Computed values

2×1-reconstructed Si(100) with both atoms of each dimer terminated by one H apiece, SiHCl3 adsorbed, 1.18 nm² cell
functional: r2SCAN+rVV10
shortest distance from the molecule's Si to the surface's H: 2.95 Å

an O vacancy in amorphous In-Ga-Zn oxide (In:Ga:Zn = 3:1:1), 168-atom sample no. 7, Fermi level at the conduction band minimum, against ½O2
functional: HISS
remark: a learned potential made the glass; not checked against measurements
formation energy of the energetically most favourable site, charge +2: 2.39 eV
formation energy of the energetically most favourable site, charge 0: 2.66 eV

In-Ga-Zn oxide (amorphous, 2:1:1 metal atomic ratio), Ga atom (bonded to 4 O; 2.48 Å from the defect) at interstitial H (charge +1; as a hydroxyl; nearest metals Ga at 2.5 Å, Zn at 2.6 Å, In at 2.7 Å, Zn at 2.8 Å and In at 3.0 Å)
functional: HSE06 on r2SCAN geometries
remark: such values missed their lab check; a learned potential made the glass; includes a lasting rearrangement of the glass
C_Q (e²qQ/h) of ⁷¹Ga: 17.4 MHz

reaction in which H2O2 oxidizes the Si-Si bond of the silicon model cluster SiH2(OH)-SiH2OH in water, 3 further explicit waters, etchant at 1 mol/L, multistep oxidation
functional: B3LYP-D4/C-PCM
remark: this method missed its lab check
ΔG at 25 °C from the lower to the upper of the two points defining the ωB97M-V barrier: 75.8 kJ/mol

an extra Ta atom in amorphous Ti47N33O20, relaxed from the largest voids, mean over sites
functional: r2SCAN
remark: a learned potential made the glass
Bader charge of Ta at the saddle point of the lowest-barrier hop: 1.77 e
Bader volume of Ta at the saddle point of the lowest-barrier hop: 13.8 Å3
Ta magmom at the transition state of the easiest hop: 0.0 μ_B
first-neighbor distance of Ta at the saddle of the hop with the lowest activation energy: 1.97 Å

gas-phase dissociative ionization e⁻ + GeMe3(NHtBu) → GeMe3 + NHtBu⁺ (rearranged) + 2 e⁻
functional: ωB97M-V//ωB97X-D3(BJ)
remark: not checked against measurements
thermodynamic threshold energy at 0 K: 8.44 eV

amorphous SiO2 with 4.1×10¹⁴ OH/cm², reaction O-[C6H15Si]* + MoO2Cl2 → O-MoOCl2(O[C6H15Si])* at a full inhibitor layer of butyl(dimethylamino)dimethylsilane (bound by SiMe2(nBu)(NMe2) + H* → SiC6H15* + C2H7N; 2.1 per nm²), less one molecule per cell,, 1.45 nm² cell
functional: r2SCAN+rVV10
remark: not checked against measurements; an unconfirmed saddle; one patch of a glass that a learned potential made; the slab has a lower form
transition-state energy relative to the separated reactants: 0.83 eV
reaction barrier from the adsorbed state: 1.51 eV

orthorhombic Rh2Si [Pnma]
functional: PBEsol + defect scattering theory
remark: not checked against measurements; this defect holds the excess only below a site fraction of about 2e-08 at 400 °C
dilute-limit defect resistivity per at.% of excess Si, compensated by vacancies on the Rh 4c site whose nearest neighbour is Si, 2.39 Å away: 106 uOhm cm

monoclinic ZrO2 [P2_1/c], C at an interstitial site (C_{i}), charge +4, atom: Zr with 7 O at 2.00 to 2.54 Å and 1 C at 2.76 Å, 2.8 Å from the defect
functional: PBEsol ΔSCF on r2SCAN geometries
remark: such values missed their lab check, which had only other elements
EB(Zr 3d) − EB(Zr 3d, perfect crystal): 0.95 eV

gaseous Sb2, name: diantimony
functional: CCSD(T)//ωB97X-D3(BJ)
remark: not checked against measurements
vertical ionization energy: 8.64 eV
adiabatic ionization energy: 8.37 eV
VEA: 1.07 eV
EA_ad: 1.31 eV
anion vertical detachment energy: 1.19 eV

the reaction BO* → B* + O* on W(110)
functional: harmonic transition-state theory on optB88-vdW//rev-vdW-DF2
remark: the same calculation in rev-vdW-DF2 missed its lab check on barriers
lg(k_fwd/s⁻¹) at 200 °C: 1.7
lg(k_fwd/s⁻¹) at 300 °C: 3.7
lg(k_fwd/s⁻¹) at 400 °C: 5.1
log10 of the reverse rate coefficient in s⁻¹ per surface site at 300 °C, for unit coverages of the reacting species: 0.3

reaction MoO2Cl2* + H* → MoO2Cl* + HCl* on Mo/Si-terminated tetragonal MoSi2(110)
functional: RPBE//rev-vdW-DF2
remark: probably too high; only an estimate, as no saddle converged
activation energy Ea (reference: reactants adsorbed separately): 1.29 eV

Ru(0001) surface with a 1/4 ML p(2×2) oxygen adlayer in hcp hollow sites, Pt atom (in C8H13Pt; bonded to 7 C, and to 2 Ru of the surface) of the adsorbed product of the step Pt(MeCp)Me3 → Pt(MeCp)Me2* + Me*, coverage 0.99 per nm²
functional: r2SCAN ΔSCF on r2SCAN+rVV10 geometries
remark: its lab check passed, but had no case like this; its calibration, in a metal, may not carry over; the product may have lower forms; less sure for a transition metal in a compound
Pt 4f7/2 BE (vs. EF, one-point calibration to experiment): 72.72 eV

In-Ga-Zn oxide (amorphous, 3:1:2 metal atomic ratio), O atom (of a hydroxyl; neighbours Zn at 1.94 Å (which has 4 O), Zn at 2.11 Å (4 O), In at 2.30 Å (6 O); H at 0.975 Å; 0.98 Å from the defect) at interstitial H (charge +1; as a hydroxyl; nearest metals Zn at 2.3 Å, Zn at 2.5 Å, Zn at 2.5 Å, In at 2.6 Å and In at 2.7 Å), 1 eV broadening, energy scale calibrated to ZnO's measured peak
functional: r2SCAN with half a core hole
remark: not checked against measurements; a learned potential made the glass
X-ray absorption cross-section σ at O K-edge peak 1 of 3: 0.91 Mb
O K-edge XAS peak cross-section (peak 2 of 3): 1.30 Mb
maximum cross-section of the 3rd of 3 peaks in the O K-edge absorption spectrum: 1.39 Mb

polar orthorhombic (Pca21) HfO2 with Mg on 3.12% of the cation sites and compensating vacancies on 1.56% of the O sites, stress-free, one quasi-random Hf31MgO63 cell, uniform polarization reversal with the polar and spacer layers swapping roles
functional: r2SCAN
remark: not checked against measurements; another path to the same state is lower
ferroelectric switching barrier: 73.8 meV per formula unit

amorphous Y2O3 on amorphous SiO2, O atom (bonded to 4 Y at 2.21 to 2.25 Å; 1.3 Å into the amorphous Y2O3 from the interface) in a stack
functional: PBEsol ΔSCF on HSE06 geometries
remark: atoms' shifts narrowly missed their lab check; one small model of the interface
EB − ⟨EB⟩ for O 1s (average taken inside the amorphous Y2O3): 0.40 eV
O 1s XPS shift (initial-state part, referenced to the average peak position inside the amorphous Y2O3 film): 0.14 eV
final-state contribution to the O 1s core-level shift relative to the mean line inside the amorphous Y2O3: 0.26 eV

hexagonal Hf5Ir3 [P6_3/mcm], r2SCAN structure
functional: LAK
ballistic-limit conductance per cross-sectional area, current crossing the (0001) plane: 0.458 ×10¹⁵ S/m²
ballistic-limit conductance per cross-sectional area, current crossing the (10-10) plane: 0.275 ×10¹⁵ S/m²
ballistic-limit conductance per cross-sectional area, current crossing the (11-20) plane: 0.276 ×10¹⁵ S/m²
ballistic-limit conductance per cross-sectional area, current crossing the (10-11) plane: 0.413 ×10¹⁵ S/m²

amorphous InGaZnO4 (cooled at 270 K/ps), Zn atom (bonded to 5 O; 3.46 Å from the defect) at an O vacancy holding one H (charge +1; as H on metal; the missing O was bonded to 2 In and 2 Zn; nearest metals Zn at 2.0 Å, Zn at 2.0 Å, In at 2.1 Å, Zn at 3.2 Å and Ga at 3.3 Å)
functional: LAK on r2SCAN geometries
remark: such values missed their lab check; a learned potential made the glass; includes a lasting rearrangement of the glass
QCC C_Q for Zn-67: -16.3 MHz

amorphous HfO2 with 6.7×10¹⁴ OH/cm², reaction C4H10N* + H* → BuNH2 at a full inhibitor layer of butylamine (bound by BuNH2 + OH* → C4H10N* + H2O; 4.2 per nm²), 1.19 nm² cell
functional: transition-state theory on r2SCAN+rVV10
remark: this method missed its lab check on layers' densities and losses; one patch of a glass that a learned potential made
common logarithm of the net per-site reaction rate in s⁻¹ at 150 °C, competition from other reactions ignored: 5.1
common logarithm of the net per-site reaction rate in s⁻¹ at 250 °C, competition from other reactions ignored: 6.6
common logarithm of the net per-site reaction rate in s⁻¹ at 350 °C, competition from other reactions ignored: 7.5
common logarithm of the net per-site reaction rate in s⁻¹ at 450 °C, competition from other reactions ignored: 8.2

a Si dangling bond (backed by three Si) near the interface of HfO2 on Si(001), 0.6 Å into the Si from interface 1, the upper (001) face of Si against HfO2, total charge +1, reaction: among the atoms of Si-H + H on an anion, a step that breaks Si-H and O-H and forms Si-H and O-H
functional: HISS
remark: one path at one site in one model; the end differs between HSE06 and r2SCAN; the same calculation in HSE06 missed its lab check
ΔE of the final state (reference: dangling bond alone at q = 0, free H2, one hole at the Si VBM): -1.69 eV

cubic GaN [F-43m], hexagonal stacking inclusion, four layers thick, on (111), both faces together
functional: PBEsol on r2SCAN geometries
remark: not checked against measurements
planar fault energy: -86.3 mJ/m²

TiO2/SnO2 superlattice (rutile phase, (110) stacking), 3 and 1 cation planes in turn, stress-free, space group P1, the ideal rutile cell's axes a ≤ b
functional: r2SCAN+rVV10
remark: not checked against measurements; the rutile cell can't hold a distortion that may lower it; undoped rutile TiO2 comes out much too soft
mean Ti polar displacement along the a axis: 0.029 Å
average polar displacement of Ti along b: 0.029 Å
average polar displacement of Ti along c: 0.008 Å

gas-phase dissociative ionization e⁻ + SnH(NMe2) → Sn(NMe2)⁺ + H + 2 e⁻
functional: ωB97M-V//ωB97X-D3(BJ)
remark: not checked against measurements
thermodynamic threshold energy at 0 K: 9.04 eV

NO* on Al-terminated Al3Ta(110)
functional: detailed balance with unit sticking on optB88-vdW//rev-vdW-DF2
remark: the same calculation in rev-vdW-DF2 missed its lab check on binding energies
log10 k_des (s⁻¹) at 200 °C: -10.8
log10 k_des (s⁻¹) at 300 °C: -6.0
log10 k_des (s⁻¹) at 400 °C: -2.6